DFT results

Q: What does Kwant, on bands from HSE06 with spin-orbit coupling give for chalcopyrite BeSnAs2 (I-42d) (remark: or less, for an indirect gap, without phonons)?
A: The peak forward tunnelling current is -6 log₁₀ of A/cm².

Q: What does Kwant, on bands from HSE06 with spin-orbit coupling give for BeZnSn2As4 (I-4)?
A: The peak forward tunnelling current is 3.7 log₁₀ of A/cm², the tunnelling resistance at zero bias is -5.2 log₁₀ of Ω cm² and the tunnelling current at a reverse bias of 0.3 V is 5.3 log₁₀ of A/cm².